Simulation summary

CCSD(T)//ωB97X-D3(BJ) predicts that the gas-phase dissociative ionization e⁻ + Si2H5(NiPr2) → SiH3SiH2NCH(CH3)2 + iPr⁺ + 2 e⁻ (parent molecule: (diisopropylamino)disilane) (remark: not checked against measurements) has a thermochemical threshold energy at 0 K of 10.91 eV. ωB97M-V//ωB97X-D3(BJ) predicts that the reaction GeH2Cl2(g) + e⁻ → GeH2Cl⁺(g) + Cl(g) + 2e⁻ (remark: not checked against measurements) has a thermochemical threshold energy at 0 K of 12.01 eV. B2GP-PLYP-D3(BJ)//ωB97X-D3(BJ) predicts that the formation of [SiH2]⁻ together with rearranged [SiH3O]⁺ by electron impact on SiH2(OSiH3)(g) (remark: not checked against measurements) has a thermochemical threshold energy at 0 K of 9.70 eV. PBE0-D3(BJ)//ωB97X-D3(BJ) predicts that the gas-phase dissociative electron attachment e⁻ + SiCl2(NHtBu) → SiCl(NHtBu) + Cl⁻ (remark: not checked against measurements) has a thermochemical threshold energy at 0 K of -0.67 eV.